formula; space group; method; formation energy [eV/atom]
Ag4Al; Immm; PET-MAD-S 1.6 (machine-learned potential); 0.00
Li4 N6 Si1 Sn1 Sr3; Cm; MACE-MPA-0 (machine-learned potential); -0.70